[HSE06] AlCa3Ga2La3Si3 (C2, No. 5): density of electronic states g(E) within roughly 0.4 eV on either side of the Fermi level = 0.383 states/eV per atom
[r2SCAN] Al4Co6NbTa (I4/mmm, No. 139), (001) biaxial strain, ε_∥ = -2.25%, ε_⊥ = 0: density of electronic states g(E) within roughly 0.4 eV on either side of the Fermi level = 0.444 states/eV per atom, strain-induced change in total energy = 19.97 meV/atom, avg. in-plane stress (+ = tension) = -12.28 GPa